Computed values

According to rev-vdW-DF2, Cd2HgTe3(010) (Cmc21, #36) (d_slab = 11.9 Å) (remark: doubtful: it includes the strain energy of another functional's geometry) has a γ_surf of 0.3 J m-2. According to MACE-MPA-0 (machine-learned potential), the (0001) surface of alpha-quartz SiO2 (P3221) (9.1 Å film) has a γ_surf of 2.2 J m-2. Measurements on SiO2 (quartz, P3121) find a mean surface energy of 0.78 J/m² (powder). At the r²SCAN+SOC level, WPd5Cu4(110) (P4/mmm, #123) (d_slab = 3.9 Å) (remark: doubtful: it includes the strain energy of another functional's geometry) shows a γ_surf of 1.9 J m-2. According to HSE, SrTiN2(100) (P4/nmm, #129) (d_slab = 17.3 Å) has a γ_surf of 1.3 J m-2. According to r²SCAN, the (100) surface of Li2InSbSe4 (I-4m2) (13.9 Å film) has a γ_surf of 0.2 J m-2. At the r²SCAN+SOC level, ordered Ta0.8Nb0.2(001) (I4/m, #87) (d_slab = 9.8 Å) (remark: doubtful: it includes the strain energy of another functional's geometry) shows a γ_surf of 2.6 J m-2. At the PET-OMat-S (machine-learned potential) level, CdSnAsSb(11-20) (R3m, #160) (d_slab = 8.9 Å) shows a γ_surf of 0.4 J m-2. According to GGA-PBEsol, the (100) surface of TiPd2Au4 (C2/m) (13.5 Å film) has a γ_surf of 1.6 J m-2.